DFT results

## HfVAu4 (P4/mmm), (110) surface, 9.8 Å film
PBEsol results
average nearest-neighbor distance: 2.763 Å
geometric slab thickness excluding atomic radii: 7.478 Å
minimum nearest-neighbour distance: 2.677 Å

## tetragonal WO3 (P4/nmm)
PET-OMAD-S (machine-learned potential) results
Hill-averaged shear modulus GH: 94.32 GPa
Hill Young's modulus EH: 239.3 GPa
elastic constant C11: 332.2 GPa
elastic constant C12: 194.4 GPa
elastic constant C13: 93.84 GPa
elastic constant C33: 210.6 GPa

## CrRuIr6 (P4/mmm), Ni incorporated on the Ru sublattice, 1 out of 4
r2SCAN results
remark: doubtful
substitution energy E_sub: 0.1 eV

## Mn2Ag2AlS6 (C2/m), (010) facet, film thickness 10.1 Å
HSEsol results
ionization potential: 5.9 eV

## GeSi2 (Pmna), Co incorporated on the Si sublattice (next to 4 Si), 1 out of 16
r2SCAN results
cell parameter a: 3.899 Å
b-axis length: 11.59 Å
c-axis length: 5.459 Å
mean distance between the dopant and its 4 nearest neighbours: 2.221 Å
relative change in volume per atom: -1.738 %

## V2CrCo (P4/mmm), Fe incorporated on the Co sublattice, 1 out of 8
PBEsol+DMFT results
largest paramagnetic-state d-shell local moment at long times: 0.492 μ_B
highest instantaneous on-site magnetic moment of the d electrons: 1.869 μ_B

## Ca3WN3 (P63/m), (0001) facet, film thickness 12.5 Å
HSE06 results
work function: 2.8 eV

## La5Ag4Al (P4/mmm), (101) facet, film thickness 11.0 Å
r2SCAN+SOC results
electronic DOS in a window of about ±0.2 eV centered on the Fermi energy: 0.913 states/eV per atom